DFT results

InGaAsP (R3m), (11-20) surface by r²SCAN → ionization potential (IP) 5.1 eV
K4MnF6 (R-3c, rhombohedral), (11-20) surface by r2SCAN+U → ionization potential (IP) 3.8 eV
Na3BeH5 (I4/mcm, tetragonal), (100) surface by r²SCAN → ionization potential (IP) 4.4 eV
orthorhombic SiSe2 (Ibam), (110) surface by r2SCAN+rVV10 → ionization potential (IP) 5.9 eV
PbGa2O4 (Ama2), (100) surface by r²SCAN → ionization potential (IP) 6.5 eV
Zr2N2Se (P63/mmc, hexagonal), (0001) surface by r²SCAN → ionization potential (IP) 6.3 eV
Ba2OBr2 (Ibam, orthorhombic), (010) surface by r²SCAN → ionization potential (IP) 5.3 eV
BaW2O6 (C2/m, monoclinic), (11-1) surface by r²SCAN → ionization potential (IP) 4.9 eV
Sc3GaO6 (R-3), (21-34) surface by r²SCAN → ionization potential (IP) 5.7 eV
ScGa3N4 (Cm), (010) surface by r²SCAN → ionization potential (IP) 5.1 eV
hillite (Ca2Zn(PO4)2·2H2O), (001) surface by r2SCAN+rVV10 → ionization potential (IP) 7.0 eV
Cs2Li2SiO4 (P-1, triclinic), (001) surface by r²SCAN → ionization potential (IP) 2.7 eV
SiClF3 (P21, monoclinic), (10-1) surface by r2SCAN+rVV10 → ionization potential (IP) 9.0 eV
half-Heusler LiMgSb, (110) surface by r2SCAN+rVV10 → ionization potential (IP) 4.6 eV
NaSCN (Pnma), (011) surface by r2SCAN+rVV10 → ionization potential (IP) 6.1 eV
BaTe2 (I4/mcm, tetragonal), (112) surface by r²SCAN → ionization potential (IP) 4.0 eV
BaSrSiSe4 (P21/m, monoclinic), (10-1) surface by r2SCAN+rVV10 → ionization potential (IP) 4.3 eV
K2HgSnS4 (I-42m, tetragonal), (110) surface by r²SCAN → ionization potential (IP) 4.0 eV
K2GeSe3 (P-1, triclinic), (101) surface by r²SCAN → ionization potential (IP) 4.9 eV
Bi2O2(SO4) (C2/c, monoclinic), (10-1) surface by r2SCAN+rVV10 → ionization potential (IP) 6.1 eV